Q: What does r2SCAN give for tetragonal W2FeB2 (P4/mbm, No. 127)?
A: The magnetic moment is 0.5 μB/atom.

Q: What does HSE06 give for tetragonal CsK2MnO4 (I-42m, No. 121)?
A: The lattice constant a is 6.420 Å, the lattice constant c is 7.830 Å, the density is 3.397 g/cm³ and the mean distance to the nearest neighbour is 2.122 Å.

Q: What does r²SCAN-L give for hexagonal MnCrP2 (P6_3/mmc, No. 194)?
A: The density of states within about 0.2 eV of the Fermi level is 0.588 states/eV per atom, the spin polarisation near the Fermi level is -6.19 % and the largest spin moment on one atom is 2.120 μB.

Q: What does r²SCAN+rVV10 give for trigonal Pb3Nb2HfO9 (P-3m1, No. 164)?
A: The density of states within about 0.4 eV of the Fermi level is 0.337 states/eV per atom.